Computed values

LDA gives CsHfCl3 in P63/mmc a formation enthalpy of -2.0 eV/atom.

PET-OMat-S (machine-learned potential) predicts that In4PAsSb2 in C2, #5 has a formation enthalpy of -0.1 eV/atom.

rMS-RPBEl gives Mg4Hf4Cu3AgCd4 in P-43m, #215 (remark: doubtful: it includes the strain energy of another functional's geometry) a formation enthalpy of 0.0 eV/atom.

HSE06 gives MgMoN2 in R-3m a formation enthalpy of -0.6 eV/atom.

mBEEF predicts that Ca2Ti2SnO8 in C2/m, #12 (remark: doubtful: it includes the strain energy of another functional's geometry) has a formation enthalpy of -3.1 eV/atom.

SCAN+rVV10 gives Ta3Nb2MoC6 in P3m1, #156 (remark: doubtful: it includes the strain energy of another functional's geometry) a formation enthalpy of -0.5 eV/atom.

SevenNet-l3i5 (machine-learned potential) predicts that LiAgHgSiS4 in Pc, #7 has a formation enthalpy of -0.6 eV/atom.

LDA gives LiTiPb2O6 in I4/m (remark: doubtful: it includes the strain energy of another functional's geometry) a formation enthalpy of -1.8 eV/atom.

HSE06 gives Cu3Bi in Pmmn (remark: doubtful: it includes the strain energy of another functional's geometry) a formation enthalpy of 0.1 eV/atom.

GGA-PBEsol gives Ta2W3Ga in Cmmm, #65 a formation enthalpy of 0.0 eV/atom.

When SrWO4 (I41/a) is measured, the formation enthalpy is -1635 kJ/mol (298 K). GGA-PBEsol gives SrWO4 in I41/amd a formation enthalpy of -2.7 eV/atom.

rMS-RPBEl predicts that Sn2GePb5 in Imm2, #44 (remark: doubtful: it includes the strain energy of another functional's geometry) has a formation enthalpy of 0.2 eV/atom.

SG4 gives BAl6P2As5 in Imm2, #44 (remark: doubtful: it includes the strain energy of another functional's geometry) a formation enthalpy of -0.2 eV/atom.

MS-B86bl predicts that Hf3Rh2PtAl3 in P-62m, #189 has a formation enthalpy of -1.0 eV/atom.

r2SCAN+rVV10 predicts that C10H8Br2F2Sb2Pt in P-1 (remark: doubtful: it includes the strain energy of another functional's geometry) has a formation enthalpy of 0.0 eV/atom.

HSE06 gives Fe8Co4SiGe3 in P-43m, #215 (remark: doubtful) a formation enthalpy of -0.1 eV/atom.

PET-OMat-S (machine-learned potential) predicts that Ti4AgAl5 in P4/mmm, #123 has a formation enthalpy of -0.4 eV/atom.

GGA-PBEsol gives V2MnIr9 in P4/mmm, #123 (remark: not the ground state) a formation enthalpy of -0.4 eV/atom.

rMS-RPBEl predicts that MnIr2Al3 in P4/mmm, #123 (remark: doubtful: it includes the strain energy of another functional's geometry) has a formation enthalpy of -0.7 eV/atom.

SCAN+rVV10 predicts that CuFeBr2I2 in P1 (remark: doubtful: it includes the strain energy of another functional's geometry) has a formation enthalpy of -0.6 eV/atom.

GGA-PBEsol predicts that Ba2Fe2OSe2F2 in I4/mmm, #139 has a formation enthalpy of -2.0 eV/atom.

OFR2 gives YPd2Zn3 in P6/mmm, #191 (remark: doubtful: it includes the strain energy of another functional's geometry) a formation enthalpy of -0.6 eV/atom.

PET-OMAD-S (machine-learned potential) gives BaGa2Se2Te2 in Cccm, #66 a formation enthalpy of -0.9 eV/atom.

RPA@r2SCAN gives HfSe2 in R-3m, #166 a formation enthalpy of -1.5 eV/atom.

BEEF-vdW gives BaPdF5 in Immm, #71 (remark: doubtful: it includes the strain energy of another functional's geometry) a formation enthalpy of -2.5 eV/atom.

TM predicts that PdPtOCl2 in C2/c, #15 (remark: doubtful: it includes the strain energy of another functional's geometry) has a formation enthalpy of -0.4 eV/atom.

LDA gives Sn3Ge2Pb7 in P3m1, #156 (remark: doubtful: it includes the strain energy of another functional's geometry) a formation enthalpy of 0.2 eV/atom.

GGA-PBEsol gives CuAuSn8 in C222, #21 a formation enthalpy of -0.1 eV/atom.

MS1 predicts that MoTi2S4Se2 in P-3m1 (remark: doubtful: it includes the strain energy of another functional's geometry) has a formation enthalpy of -1.0 eV/atom.

PET-MAD-S 1.6+D3(BJ) (machine-learned potential) gives C6H5ClN2 in P-1, #2 a formation enthalpy of -0.1 eV/atom.

GGA-PBEsol gives Cu2InBSe4 in Ama2 a formation enthalpy of -0.2 eV/atom.

r²SCAN gives Tl2WBr6 in Fm-3m, #225 a formation enthalpy of -0.8 eV/atom.